First-principles data

formula & system & method & remark & result \\
\hline
diffusion of Si along a Σ9 (114)[1$\bar{1}$0] symmetrical tilt grain boundary in body-centred cubic Mo & - & DFT (PBEsol) & the same calculation in r2SCAN missed its lab check & sum of migration energy along [1$\bar{1}$0] and any defect formation energy 2.14 eV; sum of migration energy along [22$\bar{1}$] and any defect formation energy 3.85 eV \\
Mo transport along the coincidence interface of Rh(111) with α-Al$_{2}$O$_{3}$(0001), Al-terminated & commensurate 3:1 interface supercell, rotated 30°, Al$_{2}$O$_{3}$ strained -2.2%/-2.2% & RPBE & the same calculation in r2SCAN missed its lab check; an idealized interface; the cell's two interfaces act on each other across the thin layer & sum of migration energy along [$\bar{1}$01] and any defect formation energy 2.47 eV; sum of migration energy along [1$\bar{2}$1] and any defect formation energy 2.47 eV; minimum activation energy over directions, referenced to bulk diffusion -1.21 eV; Q$_{gb}$ − Q$_{v}$ + E$_{seg}$ (minimum over directions, E$_{seg}$ < 0 for segregation) -1.50 eV \\
intragranular diffusion of Mg in bulk Ir & - & DFT (PBEsol) & the same calculation in r2SCAN missed its lab check & Arrhenius activation energy for diffusion, including any point-defect formation term 4.59 eV \\
Cl diffusion in bulk Rh & - & rev-vdW-DF2 & the same calculation in r2SCAN missed its lab check & Arrhenius activation energy for diffusion, including any point-defect formation term 2.95 eV \\
diffusive transport of titanium along the Σ5[001](210) symmetric tilt GB in tungsten (bcc) & - & DFT (r2SCAN) & this method missed its lab check & sum of migration energy along [001] and any defect formation energy 3.00 eV; sum of migration energy along [1$\bar{2}$0] and any defect formation energy 4.04 eV \\
O interface diffusion at the Mo(110) ∥ TiN(111) CSL interface (N termination) & commensurate 14:13 interface supercell, rotated 0.8°, TiN strained 0.2%/-2.7% & RPBE & the same calculation in r2SCAN missed its lab check; an idealized interface & sum of migration energy along [$\bar{1}$11] and any defect formation energy 1.60 eV; sum of migration energy along [1$\bar{1}$2] and any defect formation energy 1.60 eV \\
Sc diffusion along the (11-22)[1-100] symmetric tilt grain boundary in hcp Ru & - & DFT (r2SCAN) & this method missed its lab check & sum of migration energy along [1$\bar{1}$00] and any defect formation energy 4.18 eV; sum of migration energy along [11$\bar{2}$$\bar{3}$] and any defect formation energy 3.61 eV; minimum activation energy over directions, referenced to bulk diffusion -1.20 eV; Q$_{gb}$ − Q$_{v}$ + E$_{seg}$ (minimum over directions, E$_{seg}$ < 0 for segregation) -1.73 eV \\
C diffusion along the coincidence interface of Cu(001) with TiN(001) & commensurate 13:9 interface supercell, rotated 33.7°, TiN strained 1.5%/1.5% & RPBE & the same calculation in r2SCAN missed its lab check; an idealized interface & sum of migration energy along [110] and any defect formation energy 1.10 eV; sum of migration energy along [$\bar{1}$10] and any defect formation energy 1.10 eV; minimum activation energy over directions, referenced to bulk diffusion 0.04 eV; Q$_{gb}$ − Q$_{v}$ + E$_{seg}$ (minimum over directions, E$_{seg}$ < 0 for segregation) -1.05 eV \\
Ti diffusion along the coincidence interface of Ru(0001) with Al-terminated α-Al2O3(0001) & commensurate 3:1 interface supercell, rotated 30°, Al$_{2}$O$_{3}$ strained -1.6%/-1.6% & DFT (r2SCAN) & this method missed its lab check; an idealized interface; the cell's two interfaces act on each other across the thin layer & sum of migration energy along [2$\bar{1}$$\bar{1}$0] and any defect formation energy 3.17 eV; sum of migration energy along [01$\bar{1}$0] and any defect formation energy 3.17 eV; minimum activation energy over directions, referenced to bulk diffusion -1.89 eV; Q$_{gb}$ − Q$_{v}$ + E$_{seg}$ (minimum over directions, E$_{seg}$ < 0 for segregation) -3.25 eV \\
Al diffusion along the Σ13 (320)[001] symmetric tilt grain boundary in fcc Cu & - & RPBE & the same calculation in r2SCAN missed its lab check & sum of migration energy along [001] and any defect formation energy 0.74 eV; sum of migration energy along [2$\bar{3}$0] and any defect formation energy 1.31 eV; minimum activation energy over directions, referenced to bulk diffusion -0.90 eV; Q$_{gb}$ − Q$_{v}$ + E$_{seg}$ (minimum over directions, E$_{seg}$ < 0 for segregation) -1.02 eV \\